First-principles data

Calculations on the (110) surface of thortveitite-type In2Ge2O7 in C2/m (5.2 Å film) with LDA yield an electron affinity of 6.27 eV.
Calculations on C3Ta2Zr in Immm with optB86b-vdW yield a density of states within about 0.2 eV of the Fermi level of 0.297 states/eV per atom.
With LDA, we obtain for a Si_B center in a sheet of AlBN2 (1 in every 8 substituted) an electron affinity of 2.84 eV.
Calculations on a neutral Ga_i center in AlGaIn2N4 in Pm (supercell size: 32 atoms, reference: pure elements) with SevenNet-l3i5 (machine-learned potential) yield a formation energy of 3.96 eV.
Calculations on the ilmenite sodium antimonate(10-11) surface (13.5 Å thin film) with GGA-PBE yield an electron affinity of 4.52 eV.
With GGA-PBEsol, we obtain for the orthorhombic lanthanum borate(010) surface (10.2 Å thin film) a surface energy of 1.31 J/m².
Calculations on ordered Hf0.5Ti0.5O2 in I-4m2 with GGA-PBE yield a lattice constant a of 3.911 Å, a lattice constant c of 10.15 Å, a density of 6.213 g/cm³, a mean distance to the nearest neighbour of 1.997 Å and a shortest distance between two atoms of 1.989 Å. When Hf0.5Ti0.5O2 (Pbcn) is measured, the density is 7.21 g/cm³.
With PET-MAD-S 1.6 (machine-learned potential), we obtain for the (11-20) surface of rhombohedral Sb in R-3m (15.1 Å film) a surface energy of 0.60 J/m².